Calculated properties

r2SCAN+rVV10 run on orthorhombic ZrSi₃O₈ in Cmmm, orthorhombic finished: Voigt–Reuss–Hill shear modulus = 163.7 GPa, VRH Young's modulus = 410.6 GPa, VRH Poisson's ratio = 0.255, polycrystalline longitudinal sound velocity = 10.30 km/s, transverse elastic wave velocity in the polycrystal = 5.910 km/s
GGA-PBEsol run on GaAl3Se6 in R-3 (remark: doubtful: the gap is so narrow that the bands may be crossed or inverted) finished: computed smallest direct gap = 0.271 eV
SevenNet-l3i5 (machine-learned potential) run on tetragonal In₂BiF in P4/nmm, tetragonal finished: volume = 28 A^3/atom
revPBE run on Au in Fm-3m finished: electronic density of states near the Fermi level (within about 0.2 eV) = 0.294 states/eV per atom, avg. Fermi velocity v_F = 13.25 10⁵ m/s, Voigt–Reuss–Hill shear modulus = 16.78 GPa, VRH Young's modulus = 48.22 GPa, elastic stiffness c11 = 140.1 GPa, elastic stiffness c12 = 120.0 GPa [measured: shear modulus = 27 GPa (polycrystal, pure, annealed), Young's modulus = 80 GPa (fcc, 298 K), C11 = 196 GPa (single crystal), C12 = 163.1 GPa (fcc, 298 K)]
PBE+D3(BJ) run on monoclinic NaH₄BO₄ in P2₁/c, monoclinic, P = 0.5 GPa finished: computed smallest direct gap = 5.193 eV
rev-vdW-DF2 run on orthorhombic Sr₄BiSb in Cmmm, orthorhombic (remark: doubtful: it includes the strain energy of another functional's geometry) finished: formation energy = -0.9 eV per atom
GGA-PBEsol run on trigonal TaWMo₂N₄ in P3m1, trigonal, uniaxial [0001] strain of -1.5%, laterally clamped finished: average nearest-neighbor distance = 2.141 Å, d_min(N–first shell) = 2.117 Å, longest N–X distance (X = first-shell neighbor) = 2.236 Å
r²SCAN run on orthorhombic SnGeSi₂O₈ in Cmm2, orthorhombic finished: volume = 9 A^3/atom